## Na$_2$Pd$_3$O$_4$ (space group No. 71), uniaxial strain ∥ [001]: +2%, transverse dimensions constant
HSE06 results
calculated VBM–CBM gap: 1.89 eV

## Al$_4$As$_3$Sb (space group No. 38)
HSE06 results
calculated VBM–CBM gap: 1.50 eV

## Lu2BiPO6 (space group R3m)
HSE06 results
calculated VBM–CBM gap: 4.10 eV

## NaMgLaAg (space group No. 216), using the CaMgLaAg cell parameters
N12-SX results
calculated VBM–CBM gap: 0.00 eV

## Mo2WRh5 (space group Amm2)
HSE06 results
calculated VBM–CBM gap: 0.00 eV

## In$_2$SbTe (space group No. 123), using the Sc$_2$SbTe cell parameters
OFR2 results
calculated VBM–CBM gap: 0.00 eV

## Na$_2$CaPbCl$_6$ (space group No. 146)
HSE06 results
calculated VBM–CBM gap: 5.40 eV

## B2 NiMn (space group No. 221)
GW (G0W0@PBE) results
calculated VBM–CBM gap: 0.00 eV
measured: NiMn (L1_0, P4/mmm): band gap 0 eV (a metal, no gap)

## Rb2ZnF6 (space group Fm-3m)
HISS results
remark: doubtful: a missing or small moment may come from starting with too little spin, or none
calculated VBM–CBM gap: 0.00 eV

## Nb$_4$B$_2$SnSb (space group No. 187)
rSCAN results
calculated VBM–CBM gap: 0.00 eV

## Zr$_5$TiSi$_4$ (space group No. 83)
PBEsol+DMFT results
calculated VBM–CBM gap: 0.00 eV

## Cl₆Li₂RbY (space group R3̄, #148), pressurized to 2 GPa
revM06 results
calculated VBM–CBM gap: 8.46 eV